crystal, functional, remark, "standard deviation over sites of the Fermi level, counted upwards from the conduction band minimum, at which the ion takes two electrons and parts into a neutral O vacancy and a distant ion (charge +1) [eV]"
F_O in amorphous In-Ga-Zn-O (In:Ga:Zn = 3:1:1), DFT-HSE06, "a learned potential made the glass; not checked against measurements; the sites that gave a value needn't be typical; some of the neutral vacancies are shallow in r2SCAN, and may ionise in a larger cell", 0.31
F on O's site in amorphous Ga-Zn oxide (Ga:Zn = 2:1), HSE06 (relaxed in HSE06), a learned potential made the glass; not checked against measurements, 0.21
Cl_O in amorphous In-Ga-Zn-O (In:Ga:Zn = 1:4:1), HISS, "a learned potential made the glass; not checked against measurements; the sites that gave a value needn't be typical; some of the neutral vacancies are shallow in r2SCAN, and may ionise in a larger cell", 0.27
substitutional Cl on the O site in amorphous In-Zn-O (In:Zn = 1:3), DD-PBE0, "a learned potential made the glass; not checked against measurements; some of the neutral vacancies are shallow in r2SCAN, and may ionise in a larger cell", 0.29